DFT results

Q: What does r2SCAN+rVV10 give for a polar o-phase (Pca21) HfO₂ (101) film with 12 layers of metal ions and vacuum on both sides (polar axis [001], no adsorbates) (remark: this method missed its lab check; it may have no barrier to the lower form; only metastable)?
A: The interlayer relaxation between cation layers 7 and 8 relative to the bulk (numbered from the positive polar surface) is 1.6 %, the interlayer relaxation between cation layers 8 and 9 relative to the bulk (numbered from the positive polar surface) is 0.8 %, the interlayer relaxation between cation layers 9 and 10 relative to the bulk (numbered from the positive polar surface) is 3.2 %, the interlayer relaxation between cation layers 10 and 11 relative to the bulk (numbered from the positive polar surface) is 7.2 % and the interlayer relaxation between cation layers 11 and 12 relative to the bulk (numbered from the positive polar surface) is -11.8 %.

Q: What does r2SCAN+rVV10 give for a slab model of the monoclinic Hf₀.₅Zr₀.₅O₂ (001) surface (P21/c, free-standing, 12 cation layers) (bare, with alternating planes of hafnium and zirconium) (remark: this method missed its lab check)?
A: The cation layer 7–8 spacing change vs. bulk (layer 1 on the higher-E_vac side) is 0.3 %, the cation layer 8–9 spacing change vs. bulk (layer 1 on the higher-E_vac side) is 0.5 %, the cation layer 9–10 spacing change vs. bulk (layer 1 on the higher-E_vac side) is 0.8 %, the cation layer 10–11 spacing change vs. bulk (layer 1 on the higher-E_vac side) is 1.2 % and the cation layer 11–12 spacing change vs. bulk (layer 1 on the higher-E_vac side) is 1.6 %.

Task: estimate the r2SCAN+rVV10 result for a polar o-phase (Pca21) ZrO₂ (101) film with 8 layers of metal ions and vacuum on both sides (polarization along c, per 37 Å² cell: 2 H₂O on each side, 1 H⁺ removed from the positive side and added to the negative side) (remark: not checked against measurements).
Answer: interlayer relaxation between cation layers 7 and 8 relative to the bulk (numbered from the positive polar surface) -2.4 %